Simulation summary

crystal  symmetry  case  theory  remark  electron affinity χ [eV]
Se10 Sn1 Zr4  C2/m  nanosheet, 2L  optB88-vdW  -  5.65
Sn2Pt2SSe7  Cm  sheet, 1 layer  HSE03  doubtful  4.57
Bi4 Sb1 Y5 (100) surface  Immm  4.4-Å-thick slab  hybrid DFT (HSE06)  -  3.48
α-HGaO₂ (010) surface  -  4.5-Å-thick slab  r2SCAN+D3(BJ)  -  5.28
Co1 F6 Rh1 (112̄0) surface  R3̄  12.4-Å-thick slab  DFT (r2SCAN)  -  7.67
MgGeO₃ ilmenite (101̄1) surface  -  4.1-Å-thick slab  DFT (r2SCAN)  -  2.09
Al4 As4 In1 P1 (010) surface  Cm  8.1-Å-thick slab  hybrid DFT (HSE06)  -  3.96
tetragonal zircon BiVO₄ (100) surface  -  7.3-Å-thick slab  SG4  -  4.12